Simulation summary

Task: estimate the r2SCAN result for gadolinium scandium niobium oxide (Gd2ScNbO7) (space group Imma).
Answer: bulk modulus B_0 177 GPa

Q: What does HSE06 give for lanthanum gold oxide (La3AuO) (space group Pnma)?
A: The phonon mean free path at 50% cumulative lattice thermal conductivity at 300 K (BTE, HSE06) is 28.9 nm and the fractional four-phonon scattering rate Γ_4/Γ_tot of heat-carrying phonons at 300 K from the HSE06 Boltzmann transport equation (BTE) is 6.9 %.

Q: What does r2SCAN give for the (30-31) facet of α-yttrium trialuminide?
A: The work function is 3.81 eV.

Task: estimate the r2SCAN result for Gd3AlO6 (space group Cmc21) (remark: the magnetic order is undecided).
Answer: maximum atomic magnetic moment μ_max 6.86 μB, saturation magnetisation μ_0M_s 0.60 T and energy of the lowest non-ferromagnetic order relative to the ferromagnetic state -3 meV per magnetic atom